Within r2SCAN meta-GGA, an O atom (neighbours Ga at 1.87 Å (which has 4 O), In at 2.12 Å (4 O), In at 2.13 Å (5 O); 2.5 Å from the defect) at an O vacancy (charge +1; the missing O was bonded to 3 In and 1 Zn; nearest metals In at 1.8 Å, Zn at 1.9 Å, In at 2.5 Å, In at 2.6 Å and Ga at 3.5 Å) in amorphous InGaZnO₄ (remark: not checked against measurements; a learned potential made the glass; this form is never the stable one in HSE06) is found to have an oxygen-17 isotropic hyperfine coupling (HFC) of -50.2 MHz, a smallest-magnitude principal component of the oxygen-17 hyperfine interaction of -37.1 MHz, a principal ¹⁷O hyperfine coupling constant of intermediate magnitude of -37.8 MHz and a largest-magnitude principal value of the ¹⁷O hyperfine tensor of -75.9 MHz.